First-principles data

r2SCAN run on orthorhombic Cu₃CrTe₂S₂ [Cmm2, orthorhombic] finished: states at the Fermi level = 0.27 per eV per atom
r2SCAN+U run on monoclinic KMn₅(SeO₃)₆ [C2/c, monoclinic] finished: theoretical least direct gap = 0.73 eV
r2SCAN+rVV10 run on BaCa2SnI8 [P2/m], 119Sn Mössbauer spectrum finished: isomer shift against CaSnO3 or SnO2 (Sn) = 4.06 mm/s, quadrupole splitting (Sn) = -0.29 mm/s, field gradient Vzz (Sn) = 3.42 ×10²¹ V/m², field gradient's asymmetry (Sn) = 0.40
r2SCAN+rVV10 run on monoclinic La₄SbPTe₂ [P2/m, monoclinic], 121Sb Mössbauer resonance finished: isomer shift against InSb (Sb) = 1.17 mm/s, quadrupole coupling (Sb) = -0.66 mm/s, field gradient Vzz (Sb) = 1.50 ×10²¹ V/m², field gradient's asymmetry (Sb) = 0.12